Simulation summary

With HSEsol, we obtain for KPbBr3 in Pm-3m (at 2 GPa) a theoretical lowest direct bandgap of 1.807 eV. Calculations on WSe3 in P4/ncc with HSE06@PBE yield a theoretical lowest direct bandgap of 0.873 eV. With GGA-PBE, we obtain for Ba$_{2}$NbO$_{6}$Sc in P4/mmm (uniaxial strain ε = -0.5% along [110]) a theoretical lowest direct bandgap of 0.714 eV. With GW (G0W0 from PBE), we obtain for AlNbO$_{4}$ in Cmmm (+3% [001] uniaxial strain, lateral dimensions fixed) a theoretical lowest direct bandgap of 3.121 eV.